According to r2SCAN on r2SCAN+rVV10 geometries, vanadium-doped 2H-WS₂ (P63/mmc) at a doping concentration of 2.3×10²¹ cm⁻³ (12.5% of W sites) (layered bulk, periodic dopants (q = 0), undoped r2SCAN+rVV10 cell, w/o SOC) (remark: not checked against measurements) has a share of the conduction band edge on V of 18 % and a spin splitting of the conduction band edge (minority minus majority) of 0.012 eV.